First-principles data

- monoclinic lanthanum orthotantalate(001) slab, 7.6 Å slab: PBE (remark: doubtful: it includes the strain energy of another functional's geometry) surface energy per unit area 0.80 J m-2
- orthorhombic Si2 Ta1 Ti1(100) slab (Cmmm, orthorhombic), 10.7 Å slab: PBE surface energy per unit area 1.96 J m-2
- rhombohedral ordered In0.5Ga0.5As(11-20) slab (R3m, rhombohedral), 8.4 Å slab: PBE surface energy per unit area 0.44 J m-2
- rhombohedral ordered Sc0.5In0.5N(10-10) slab (R-3m, rhombohedral), 4.7 Å slab: r2SCAN+D3(BJ) surface energy per unit area 2.90 J m-2
- C14 SrMg2(10-10) slab, 5.6 Å slab: PBEsol surface energy per unit area 0.59 J m-2
- rhombohedral Al1 Ga1 O3(0001) slab (R-3, rhombohedral), 8.9 Å slab: WC (remark: doubtful: it includes the strain energy of another functional's geometry) surface energy per unit area 1.54 J m-2
- fcc copper(110) slab, 5.1 Å slab: PET-OMat-S (machine-learned potential) surface energy per unit area 1.69 J m-2 [lab value: Cu (Fm-3m): mean surface energy 1.78 J/m²]
- trigonal Ge1 Ni1 Pd1(11-20) slab (P3m1, trigonal), 4.1 Å slab: PET-OMat-S (machine-learned potential) surface energy per unit area 1.11 J m-2
- cubic Au1 Bi2(111) slab (Fm-3m, cubic), 16.4 Å slab: PBE surface energy per unit area 0.41 J m-2
- CSi2 (C2/m), (010) surface, 9.7 Å film: PBE surface energy per unit area 1.29 J m-2
- ZrTa (Cmmm), (010) surface, 9.5 Å film: SevenNet-l3i5 (machine-learned potential) surface energy per unit area 1.06 J m-2
- orthorhombic Pt1 Si2 Ti1(100) slab (Pmn21, orthorhombic), 5.3 Å slab: PBE (remark: doubtful: it includes the strain energy of another functional's geometry) surface energy per unit area 1.79 J m-2
- tetragonal C1 Mn1 V1(100) slab (I-4m2, tetragonal), 5.9 Å slab: PW91 (remark: doubtful: it includes the strain energy of another functional's geometry) surface energy per unit area 2.06 J m-2
- hexagonal niobium(II) sulfide(11-20) slab (P-6m2, hexagonal), 6.5 Å slab: WC (remark: doubtful: it includes the strain energy of another functional's geometry) surface energy per unit area 1.45 J m-2
- monoclinic ordered Hf0.5Ti0.5O2(010) slab (P21/m, monoclinic), 3.6 Å slab: PBE surface energy per unit area 0.44 J m-2
- orthorhombic ordered CuGa0.5Al0.5O2(001) slab (Pnnm, orthorhombic), 7.3 Å slab: LAK (remark: doubtful: it includes the strain energy of another functional's geometry) surface energy per unit area 1.28 J m-2